* In5GaP4As2 (space group P-4m2), substitutional Ge on the In site (Ge_In) (next to 2 As and 2 P), 1 of 10 replaced: HSE (remark: doubtful: it includes the strain energy of another functional's geometry) energy of substitution 1.49 eV
* NaIO3 (space group Pnma): HSE calculated bandgap energy 5.24 eV
* (001)-oriented Nb2B3 surface (space group Cmcm), 9.3 Å thick film: GGA-PBEsol electronic DOS in a window of about ±0.2 eV centered on the Fermi energy 0.300 states/eV per atom
* (10-10)-oriented Zr6SiSb2 surface (space group P-62m), 13.0 Å thick film: r²SCAN γ_surf 1.54 J/m2
* RuB, (10-10) film, about 12 Å thick, with P for the outermost B: HSEsol electronic DOS in a window of about ±0.2 eV centered on the Fermi energy 0.239 states/eV per atom
* MgMnCu2S4 (space group I-42m): GGA-PBEsol bulk modulus 80 GPa
* Ag3Cu, (0001)-oriented slab, about 9 Å thick, with zinc in place of the outermost silver: TM electron work function 4.53 eV
* HfGe4SiN8 (space group R3m), substitutional C on the N site (C_N) (next to 1 Si), 1 of 32 replaced: MACE-MPA-0 (machine-learned potential) energy of substitution 2.29 eV
* Sr5Ga5Bi (space group P-6m2): HSE electronic DOS in a window of about ±0.4 eV centered on the Fermi energy 0.209 states/eV per atom
* (100)-oriented AgAl3 surface (space group P4/nmm), 10.1 Å thick film: GGA-PBEsol electronic DOS in a window of about ±0.2 eV centered on the Fermi energy 0.420 states/eV per atom
* (110)-oriented Pt5Cu surface (space group P4/mmm), 7.8 Å thick film: r²SCAN average nearest-neighbor distance 2.662 Å, vertical distance between the film's topmost and bottommost nuclei 5.798 Å, closest atom–atom distance 2.597 Å
* copper(II) tetracyanidoborate, free-standing 2D crystal: r²SCAN EA 7.42 eV
* zinc-blende beryllium monosulfide, substitutional Ir on the Be site (Ir_Be), 1 of 27 replaced: HSE (remark: doubtful) maximum spin magnetic moment on a single atom 1.461 μ_B
* ZrRhAg2 (space group I4/mmm): SG4 cell volume per atom 16.5 Å³/atom
* (100)-oriented V3Rh7 surface (space group C2/m), 13.3 Å thick film: GGA-PBEsol γ_surf 2.81 J/m2
* Sr3Ta2TiO9 (space group P-3m1): HISS electronic DOS in a window of about ±0.4 eV centered on the Fermi energy 0.187 states/eV per atom, shear modulus (VRH average) 103.3 GPa, VRH Young's modulus 264.8 GPa, C11 331.9 GPa, C12 124.9 GPa, C13 147.4 GPa
* Heusler Co2MnGa (space group Fm-3m), Mo substituting for Co, 1 in 16: r²SCAN (remark: doubtful) energy of substitution 1.24 eV
* (110)-oriented CuInSn surface (space group F-43m), 8.9 Å thick film: HSE (remark: doubtful) electronic DOS in a window of about ±0.2 eV centered on the Fermi energy 0.258 states/eV per atom
* Zr2NbVN4 (space group P1): MACE-MPA-0 (machine-learned potential) cell volume per atom 11.2 Å³/atom
* AsTe2 (space group P21), neutral As vacancy (site 1 of 2), 36-atom cell, As-rich: PET-OMat-S+D3(BJ) (machine-learned potential) (remark: doubtful: it relaxed to a cell whose proportions differ from the given one's by over 8%) energy of formation 0.74 eV
* Cs2NaTiBr6, (110) film, about 8 Å thick, with I for the outermost Br: r²SCAN maximum spin magnetic moment on a single atom 0.949 μ_B
* (100)-oriented SrZn2InGa surface (space group I4mm), 8.8 Å thick film: r²SCAN electron work function 3.56 eV
* Ti6VCrMn8 (space group I4/mmm): HSE calculated bandgap energy 0.00 eV
* MgPd6Ag5 (space group Cmmm): r²SCAN+D3(BJ)-ATM ΔHf -0.19 eV/atom